Computed values

Crystal & System & Theory & Remark & Depth of the bulk conduction band minimum below the higher of the two surface vacuum levels [eV] & E$_{vac}$ − E$_{CBM}$(bulk) at the face with the lower vacuum level [eV] \\
\hline
a free-standing (001) film of 8 cation layers cut from tetragonal (P42/nmc) Hf0.5Zr0.5O2 & indexed on a 3.6 × 3.6 × 5.2 Å cell, Hf and Zr in alternate planes, with 2 × (O replaced by 2 F) on each face per 26 Å² cell & HSE06 on r2SCAN+rVV10 geometries & not checked against measurements; it may have no barrier to the lower form; only metastable; the k-mesh can miss a band edge & 3.65 & 3.61 \\